Calculated properties

r2SCAN+rVV10//rev-vdW-DF2 run on CH3C(N)NC(CH2)O* + O* → CH3C(N)NC(CH)O* + OH* on Cu(111) (remark: the same calculation in rev-vdW-DF2 missed its lab check) finished: E_act vs. separately adsorbed reactants = 1.30 eV
rev-vdW-DF2 run on reaction Ti(N(CH3)2)3(Cp)* + H* → Ti(N(CH3)2)3* + CpH* on Al-terminated Al3Ti(110) (remark: this method missed its lab check; only an estimate, as no saddle converged) finished: E_act vs. separately adsorbed reactants = 1.80 eV
RPBE//rev-vdW-DF2 run on the reaction MoCp2Cl2* + O* → Mo(cyclo[CCHCHCHCH])CpCl2* + OH* on Mo(110) (remark: the path may rise further; the barrier may be far too high, as the path may not begin at the reactant's lowest pose; only an estimate, as no saddle converged; further bonds break past the saddle) finished: E_act vs. separately adsorbed reactants = 0.49 eV
optB88-vdW//rev-vdW-DF2 run on reaction Sc(Cp)* + H* → Sc* + CpH* on Sc/Si-terminated ScSi(010) (axes c < a < b) (remark: the same calculation in rev-vdW-DF2 missed its lab check; the program warned about an electronic state; the saddle is only one stage's, and another may be higher; DFT didn't follow the whole path) finished: E_act vs. separately adsorbed reactants = 2.14 eV
optB88-vdW//rev-vdW-DF2 run on the reaction TiNCl* + H* → TiN* + HCl* on N/Ti-terminated TiN(100) (remark: the same calculation in rev-vdW-DF2 missed its lab check; freeing the products takes more than this barrier; a lower minimum lies just before the saddle; only an estimate, as no saddle converged; a reactant or product has no intact minimum) finished: E_act vs. separately adsorbed reactants = 2.18 eV
r2SCAN+rVV10//rev-vdW-DF2 run on reaction Ru(Me-amd)2(CO)2* + H* → Ru(Me-amd)(CO)2* + HMe-amd* on Ru(10-11), HMe-amd: N,N'-dimethylacetamidine, Me-amd: N,N'-dimethylacetamidinate (remark: the same calculation in rev-vdW-DF2 missed its lab check; the saddle is only one stage's, and another may be higher; DFT didn't follow the whole path) finished: E_act vs. separately adsorbed reactants = 1.90 eV
r2SCAN+rVV10//rev-vdW-DF2 run on reaction Ni(CH2CHCH2)(Cp)* + H* → Ni(CH2CHCH2)* + CpH* on Ni/Si-terminated NiSi(111) (remark: the same calculation in rev-vdW-DF2 missed its lab check; the path may rise further; the barrier may be far too high, as the path may not begin at the reactant's lowest pose; only an estimate, as no saddle converged) finished: E_act vs. separately adsorbed reactants = 1.81 eV
rev-vdW-DF2 run on Langmuir–Hinshelwood step SiI* + H* → HI* + Si* on Si-terminated NbSi2(10-12) (remark: this method missed its lab check; a pose with a barely broken bond is lower; the saddle is mainly another motion than the bond's breaking) finished: E_act vs. separately adsorbed reactants = 1.98 eV
r2SCAN+rVV10//rev-vdW-DF2 run on CCHCHCHC(C)O* + O* → CCHCHCC(C)O* + OH* on Ir(211) (remark: the same calculation in rev-vdW-DF2 missed its lab check) finished: E_act vs. separately adsorbed reactants = 1.73 eV
r2SCAN+rVV10//rev-vdW-DF2 run on cyclo[C(CH)CHCHCHCH]* + O* → cyclo[C(C)CHCHCHCH]* + OH* on Rh(111) (remark: the same calculation in rev-vdW-DF2 missed its lab check; the slab's lower magnetic state isn't used) finished: E_act vs. separately adsorbed reactants = 1.40 eV
RPBE//rev-vdW-DF2 run on surface reaction Ta(NH)Cl4(ads) + H(ads) → Ta(NH)Cl3(ads) + HCl(ads) on N-terminated ε-TaN(10-11) (remark: a bond is so stretched that an adsorbate may be little more than its pieces; the barrier may be far too high, as the path may not begin at the reactant's lowest pose; only an estimate, as no saddle converged; a reactant or product has no intact minimum) finished: E_act vs. separately adsorbed reactants = 2.33 eV
RPBE//rev-vdW-DF2 run on reaction WH2Cp2* + H* → WHCp2* + H2* on W(110) (remark: the barrier may be far too high, as the path may not begin at the reactant's lowest pose) finished: E_act vs. separately adsorbed reactants = 4.94 eV
RPBE//rev-vdW-DF2 run on elementary step H2* + Cl* → HCl* + H* on RuAl(100) with Al termination (remark: probably too high; only an estimate, as no saddle converged; the top lies below the separated reactants or products) finished: E_act vs. separately adsorbed reactants = 1.43 eV
RPBE//rev-vdW-DF2 run on reaction TiCp2* + H* → Ti(Cp)* + CpH* on Si-terminated C54-TiSi2(111) (remark: the saddle is only one stage's, and another may be higher; DFT didn't follow the whole path) finished: E_act vs. separately adsorbed reactants = 1.81 eV
r2SCAN+rVV10//rev-vdW-DF2 run on Ni(C2H5)Cl* + H* → NiCl* + C2H6* on Ni(111) (remark: the same calculation in rev-vdW-DF2 missed its lab check; the saddle is only one stage's, and another may be higher; DFT didn't follow the whole path) finished: E_act vs. separately adsorbed reactants = 0.56 eV
optB88-vdW//rev-vdW-DF2 run on the reaction WF6* + SiCl3* → WF5* + SiCl3F* on Si-terminated tetragonal WSi2(112) (remark: the same calculation in rev-vdW-DF2 missed its lab check; a much lower path may exist; further bonds break past the saddle) finished: E_act vs. separately adsorbed reactants = 1.66 eV
rev-vdW-DF2 run on reaction Rh(acac)2* + H* → Rh(acac)* + Hacac* on Si-terminated MnP-type RhSi(011) (axes b < a < c), Hacac: acetylacetone (enol), acac: acetylacetonate (remark: this method missed its lab check) finished: E_act vs. separately adsorbed reactants = 1.28 eV
RPBE//rev-vdW-DF2 run on *Al(CH3CH(CH2)CH3)2 + *TiCl4 → *Al(CH3CH(CH2)CH3)2Cl + *TiCl3 step over the Al-terminated γ-TiAl (110) facet (remark: may include the slab's own magnetism; the program warned about an electronic state; a lower minimum lies just before the saddle) finished: E_act vs. separately adsorbed reactants = 0.44 eV
rev-vdW-DF2 run on elementary step AlH(CH3)2Cl* + TaCl4* → Al(CH3)2Cl* + TaHCl4* on Al-terminated Al3Ta(110) (remark: this method missed its lab check; the program warned about an electronic state; the barrier may be too low, as DFT didn't follow the whole path; a much lower path may exist) finished: E_act vs. separately adsorbed reactants = 1.50 eV
RPBE//rev-vdW-DF2 run on adsorbed MoCl5 + adsorbed H → adsorbed MoCl4 + adsorbed HCl on Si-terminated tetragonal MoSi2(112) (remark: only an estimate, as no saddle converged) finished: E_act vs. separately adsorbed reactants = 1.77 eV
optB88-vdW//rev-vdW-DF2 run on reaction Si3H8* + I* → SiH3SiH2SiH2* + HI* on Si-terminated ZrSi2(021) (axes c < a < b) (remark: the same calculation in rev-vdW-DF2 missed its lab check; a pose with a barely broken bond is lower; the barrier may be too low, as DFT didn't follow the whole path) finished: E_act vs. separately adsorbed reactants = 1.54 eV
optB88-vdW//rev-vdW-DF2 run on reaction Co(tmeda)Cl2* + Si* → Co(tmeda)Cl* + SiCl* on Co/Si-terminated CoSi(100), tmeda: tetramethylethylenediamine (remark: the same calculation in rev-vdW-DF2 missed its lab check) finished: E_act vs. separately adsorbed reactants = 0.37 eV